Formula, System, Theory, Remark, Result
the reaction AlH3(N(CH3)3)* → AlH2(N(CH3)3)* + H* on Al/Co-terminated CoAl(110) precovered with 14.3 Al per nm², 0.91 nm² cell, harmonic transition-state theory on rev-vdW-DF2, "this method missed its lab check on clean surfaces' barriers; the barrier may be too high, as the path starts above the reactants' lowest state; may be too fast, as any rise to the separated fragments isn't counted", log10 of the forward rate constant in s⁻¹ (200 °C) 9.0; log10 of the forward rate constant in s⁻¹ (300 °C) 9.9; log10 of the forward rate constant in s⁻¹ (400 °C) 10.5; log10 of the reaction probability per collision from the gas (300 °C) 0.0
"protolysis of Rh(EtCp)(CO)2 with HBr in the gas phase, yielding RhBr(CO)2 + EtCpH", EtCpH: 1-ethylcyclopentadiene, PW6B95-D3(BJ)//ωB97X-D3(BJ), the same calculation in ωB97M-V missed its lab check on transition metals' reaction enthalpies, reaction enthalpy at 298 K 81.8 kJ/mol
β-Si3N4(0001) with 6.0 NH2/nm² and 6.0 NH/nm², "band of the N-H stretch of NH bonded to two Si (one mode per cell) at the reacting site after the step N-H* + HfI4 → N-HfI3* + HI, 1.5 nm² cell", PBEsol, the product may have lower forms, mean length of the stretching bonds 1.024 Å
C interstitial near the SiO2/4H-SiC(1-100) interface, "6.2 Å into the 4H-SiC from interface 2, bonded to 1 C + 2 Si at charge +2, bonded to 4 Si at charge -2", TASK, one site in one model; the defect moves or rebonds away from this site; its depth differs with its charge; the same calculation in HSE06 missed its lab check, effective correlation energy U (charge -1) 0.71 eV
the reaction Si3H8* → SiH3SiH2* + SiH3* on Si-terminated Mo3Si(110) precovered with 8.9 Si per nm², 1.35 nm² cell, RPBE//rev-vdW-DF2, "the reactant is unbound in this method, so this means little", activation barrier from the adsorbed reactant 0.92 eV
amorphous In-Ga-Zn-O (In:Ga:Zn = 2:1:3), "H atom (of a hydroxyl; nearest O at 0.996 and 1.66 Å; its O has Zn at 1.94 Å (which has 4 O), Zn at 2.08 Å (4 O), Zn at 2.26 Å (5 O)) at interstitial H (charge -1; as a hydroxyl; nearest metals Zn at 2.3 Å, Zn at 2.3 Å, Zn at 2.5 Å, Zn at 2.6 Å and Zn at 2.8 Å)", LAK on r2SCAN geometries, "such values missed their lab check, which had only other elements; a learned potential made the glass; metals trap two of the electrons, and in HSE06 such forms are almost never as stable as charge +1; includes a lasting rearrangement of the glass", quadrupole coupling C_Q of ²H 0.202 MHz; field-gradient asymmetry η 0.10
sublimation 1/2 Al2(hmds)2(Me)2(NH2)2(s) → AlC7H23N2Si2(g), "molecular crystal, space group P21/c, 2 formula units per primitive cell, hypothetical packing copied from the Ga analogue", r2SCAN-D4//rev-vdW-DF2, the same calculation in rev-vdW-DF2 missed its lab check on differences between like compounds, static sublimation energy (no vibrations) 188.7 kJ/mol; sublimation enthalpy at 298 K 181.1 kJ/mol
baddeleyite-type HfO2, "O vacancy adjacent to C substituting for O, on the O site with 4 Hf neighbours at a mean 2.20 Å and the O site with 3 Hf neighbours at a mean 2.08 Å, net spin 0 μB at charge 0 and 1 μB at charge -1", HSE06, "such barriers missed their lab check, and real ones can be far lower", Marcus capture barrier (electron capture at charge 0) 0.00 eV
gallium vacancy in the vicinity of the interface between a pseudomorphic Al0.25Ga0.75N layer and GaN(0001), "4.2 Å into the Al0.25Ga0.75N from interface 1, the Ga face, (0001), of GaN against Al0.25Ga0.75N, at a site bonded to 4 N", HSE06, one site in one model; a metastable level; the defect moves or rebonds away from this site; a broken-symmetry spin state; this method missed its lab check; includes rebonding, vertical level above valence band of GaN (charge +2 to +1) 2.78 eV; relaxation energy after the vertical transition (charge +2 to +1) 2.11 eV; mass-weighted displacement ΔQ between the charge states (+2/+1) 11.0 amu^½ Å
gas-phase dissociative electron attachment e⁻ + YCl2(NHtBu) → YCl(NHtBu) + Cl⁻, -, B2GP-PLYP-D3(BJ)//ωB97X-D3(BJ), not checked against measurements, thermochemical threshold energy at 0 K 1.84 eV
half-monolayer (2×1) phase of O in triply coordinated sites on W(110), "surface W atom (bonded to 2 O and 10 W, and to Cl of the adsorbate; 1.1 Å below the adsorbate-free surface's top heavy atom; one of 2 alike) beside the adsorbed product of the step HfCl4 → HfCl3* + Cl*, coverage 0.88 per nm²", r2SCAN on r2SCAN+rVV10 geometries, the product may have lower forms, "Bader charge of W (ground state) 0.69 e; Bader charge of W (with the core hole, counting its charge) 0.15 e; range of the initial-state W 4f7/2 shifts over the like atoms (highest less lowest) 0.18 eV"
hydroxylated (010) surface of β-Ga2O3 with OH densities of 5.8 nm⁻² (terminal) and 5.8 nm⁻² (bridging), "N atom (in C4H12N2Sn; bonded to 2 C and Sn; one of 2 alike) of the adsorbed product of the step O-H* + O-Sn(NMe2)3* → (O)2Sn(NMe2)2* + HNMe2 (earlier: Sn(NMe2)4 binds at O-H and loses NMe2 as HNMe2), coverage 0.73 per nm²", r2SCAN on r2SCAN+rVV10 geometries, the product may have lower forms, "Bader charge of N (ground state) -1.26 e; Bader charge of N (with the core hole, counting its charge) -1.18 e; adsorbate's gain of Bader electrons with the core hole (which overstates the charge transfer) 0.19; range of the initial-state N 1s shifts over the like atoms (highest less lowest) 0.19 eV"